DFT results

Within rev-vdW-DF2, TaI5 on Si-precovered (11.8 nm⁻²), Si-terminated TaSi2(10-12) (periodic surface cell of 1.53 square nanometres) (remark: an adsorbed state may be short-lived) is found to have a shortest Ta–Si bond length between adsorbate and surface of 2.60 Å, a shortest I–Si bond length between adsorbate and surface of 2.57 Å and a longest Ta-I bond length in the adsorbate of 3.09 Å.